Calculated properties

We ran optB88-vdW//r2SCAN+rVV10 on the reaction [C4H10O2Si]H* + HfCl4 → [C4H10O2Si]HfCl3* + HCl at a full inhibitor layer of butyltrihydroxysilane (bound by Si(nBu)(OH)3 + H* → SiC4H11O2* + H2O; 2.8 per nm²), less one molecule per cell, on amorphous SiO2 with 4.1 OH per nm² (1.45 nm² cell) (remark: not checked against measurements; one patch of a glass that a learned potential made; the slab has a lower form) and found that its transition-state energy (relative to the separated reactants) is -1.05 eV, its activation barrier (from the adsorbed state) is 0.65 eV, its reaction energy (from the separated reactants to the adsorbed products) is -1.15 eV and its reaction energy (from the separated reactants to the separated products) is -0.81 eV.

We ran HSE06-D3(BJ)//r2SCAN+rVV10 on the reaction N-H* + Ru(EtCp)2 → N-Ru(EtCp)* + EtCpH (Ru(EtCp)2 = bis(ethylcyclopentadienyl)ruthenium) at a full inhibitor layer of pivalic acid (bound by tBuCOOH + NH2* → C5H9O2* + NH3; 3.4 per nm²), less one molecule per cell, on a-Si3N4 with 4.3 NH2/nm² and 4.3 NH/nm² (surface cell area 1.16 nm²) (remark: not checked against measurements; a higher saddle may lie on the way; its edge-sharing tetrahedra may be unusually reactive; one patch of a glass that a learned potential made; the slab has a lower form) and found that its transition-state energy (relative to the separated reactants) is 3.58 eV, its activation barrier (from the adsorbed state) is 4.43 eV and its shift of the transition-state energy by the inhibitor (inhibited less uninhibited surface, each at its best site) is 1.90 eV.

When the reaction Ru(tmm)(CO)3 → Ru(tmm)(CO)2* + CO* (Ru(tmm)(CO)3 = tricarbonyl(trimethylenemethane)ruthenium) at a full inhibitor layer of trichloro(propyl)silane (bound by Si(nPr)Cl3 → SiC3H7Cl* + 2 Cl*; 1.3 per nm²) on bare Ru(0001) surface (surface cell area 1.57 nm²) is calculated with r2SCAN+rVV10 (remark: not checked against measurements; a higher saddle may lie on the way; the inhibitors move aside, over an unknown barrier), the transition-state energy (relative to the separated reactants) is -3.23 eV and the shift of the transition-state energy by the inhibitor (inhibited less uninhibited surface, each at its best site) is 0.71 eV.

When the reaction Zr(NMe2)4 → C8H23N4Zr* + H* (by C-H scission; Zr(NMe2)4 = tetrakis(dimethylamido)zirconium) at a full inhibitor layer of aniline (bound by aniline → C6H6N* + ½ H2; 2.0 per nm²) on bare W(110) surface (surface cell area 1.48 nm²) is calculated with r2SCAN+rVV10 (remark: not checked against measurements), the transition-state energy (relative to the separated reactants) is -0.51 eV, the shift of the transition-state energy by the inhibitor (inhibited less uninhibited surface, each at its best site) is 3.27 eV and the reaction energy (from the separated reactants to the adsorbed products) is -1.49 eV.